At the MACE-MPA-0 (machine-learned potential) level, a neutral C vacancy (V_C) (site 2 of 2) in Nb4CP3 (P3m1, no. 156) (48-atom cell, from the pure elements) shows an E_form of 1.0 eV.
According to MS2, Zr2AlN MAX phase has an average DOS within approximately ±0.4 eV of the Fermi level of 0.360 states/eV per atom.
At the GGA-PBEsol level, Al on the Ge site (Al_Ge) in Ge2SiC (P-4m2, no. 115) (1 in 16) shows a ΔE_sub of -0.4 eV.
According to GGA-PBE, the (0001) face of C40 tantalum digermanide (4.5 Å film) has an average DOS within approximately ±0.2 eV of the Fermi level of 0.568 states/eV per atom.
At the GGA-PBEsol level, a neutral Hf vacancy (V_Hf) (site 2 of 2) in ordered Hf0.75Zr0.25O2 (I-42m, no. 121) (24-atom cell, from the pure elements) (remark: doubtful) shows an E_form of 17.1 eV.
According to r²SCAN, B on the C site (B_C) in Hf5C2N3 (C2/m, no. 12) (1 in 6) has a lattice parameter a of 5.623 Å, a unit cell dimension b of 3.247 Å, a unit cell dimension c of 13.35 Å, an average of the 6 shortest interatomic distances from the doping site of 2.310 Å and a relative change in volume per atom of 0.807 %.
At the GGA-PBEsol level, the (001) face of TaNb2CN2 (Immm, no. 71) (4.7 Å film) shows an average DOS within approximately ±0.2 eV of the Fermi level of 0.481 states/eV per atom.
According to GGA-PBEsol, BiAsO4 (I41/a) has a lattice parameter a of 5.107 Å and a unit cell dimension c of 11.65 Å. In the lab, it shows a = 5.085, c = 11.69 Å (tetrarooseveltite, scheelite type).
At the GGA-PBEsol level, neutral interstitial H (H_i) in ordered Sn0.75Ge0.25O2 (Immm, no. 71) (24-atom cell, from the pure elements) (remark: doubtful: it includes the strain energy of another functional's geometry) shows an E_form of 0.2 eV.
According to GGA-PBEsol, an atomically thin sheet of GaSbTe3 has an average DOS within approximately ±0.4 eV of the Fermi level of 0.309 states/eV per atom.
According to GGA-PBE, the (100) face of Rh3Ni2 (C2/m, no. 12) (11.3 Å film) has a magnetic moment per atom of 0.3 μB/atom.
According to MACE-MPA-0 (machine-learned potential), Ga8P5N3 (I4/mmm) has an average volume per atom of 14 A^3/atom.
According to HSE, the (010) face of GeSc2SeTe3 (Imm2, no. 44) (8.7 Å film) has a calculated bandgap energy of 0.9 eV.
At the GGA-PBEsol level, a neutral In-on-Ge antisite in In2Ge2O7 (Fd-3m) (44-atom cell) (remark: doubtful: the moment doesn't fit the electron count, so bands are partly filled on this k-mesh) shows a cell spin magnetic moment of 0.661 μ_B and a max. atomic spin moment ms of 0.057 μ_B.
At the GGA-PBEsol level, the (11-20) surface of PbSi2Ge3 (P3m1) (8.3 Å film) shows an ionization energy of 4.7 eV.
At the PET-OMAD-S (machine-learned potential) level, the (100) face of AuCu2Sn (Ama2, no. 40) (8.7 Å film) shows a surface energy σ of 1.0 J m⁻².